First-principles data

Formula  Functional  Nearest-neighbour C_ads–Rh_surf distance [angstrom]  Longest C–N bond in the adsorbed species [angstrom]  Intra-adsorbate C–C bond length [angstrom]  C–H bond length in the adsorbate [angstrom]
CNC(CH2)NC/Rh(111) adsorption system  rev-vdW-DF2  2.02  1.39  1.36  1.09